DFT results

* hexagonal HoGaO3 (P63cm): HSE (remark: 4f levels left out) calculated smallest direct band-gap energy E_g,dir 4.78 eV
* Y2Ni2Al (Immm): r²SCAN rms electron velocity at the Fermi level 4.29 10⁵ m/s
* wurtzite-derived BeSiN2: r²SCAN high-frequency dielectric constant 4.27, minimum optical vibrational frequency 304 1/cm, highest zone-centre vibrational frequency including the LO shift 1105 1/cm, Pekar factor 1/ε_∞ − 1/ε_0 0.116
* clinopyroxene CaZnGe2O6 (C2/c): r²SCAN clamped-ion permittivity ε_∞ computed with the r2SCAN functional 3.48
* YZrSe2 (R-3m), wavelength: 633, thickness: 10: GGA-PBEsol mean absorption cross section per unit volume of a small sphere in water at wavelengths from 700 to 1350 nm 3.7 μm² per μm³, mean interband contribution to Im ε between 800 and 2500 nm 32.7
* CuGaAl (F-43m): isotropic Eliashberg theory in r²SCAN superconducting critical temperature T_c from the isotropic Eliashberg equations 0.0 K
* ZrNb2B2 (P4/mbm): r²SCAN crystal density 7.43 g/cm³, E_coh 6.76 eV per atom, Fermi-level density of states 0.51 per eV per atom
* GeAsH (P3m1): HSE06+D3 ΔE_f 0.1 eV per atom